1. tetragonal stannic sulfide (space group I4$_{1}$/amd, tetragonal), point defect Pd$_\text{Sn}$, 1 out of 8: optB88-vdW computed widest band gap in the vicinity of the Fermi level 0.981 eV, computed occupied-unoccupied gap 0.981 eV [experiment: undoped SnS2 (hexagonal, P-3m1): band gap = 2.3 eV]
2. orthorhombic MgHg$_{4}$SeTe$_{4}$ (space group Imm2, orthorhombic), point defect Se$_\text{Hg}$ (q = 0) (site 1 of 4), calculated in a cell of 30 atoms: DFT-r2SCAN computed widest band gap in the vicinity of the Fermi level 0.636 eV, computed occupied-unoccupied gap 0.636 eV